Computed values

HfO2 (Pca21), Ta on Hf's site next to interstitial H, charge -3, spin 1/2, about C1 symmetry, nucleus: O with 3 Hf at 2.04 to 2.61 Å and 1 Ta at 2.11 Å, 2.11 Å from the atom with the most spin by r2SCAN on HSE06 geometries (remark: the electron may be partly the host's own) -> net spin on the atom (in its Voronoi cell) 0.041 electrons
4H-SiC, Se_C, 4H polytype, charge +1, spin 1/2, on the hexagonal site of C, about Cs symmetry, nucleus: Si with 4 C at 1.88 to 1.90 Å, 2.68 Å from the atom with the most spin by r2SCAN on HSE06 geometries -> net spin on the atom (in its Voronoi cell) 0.056 electrons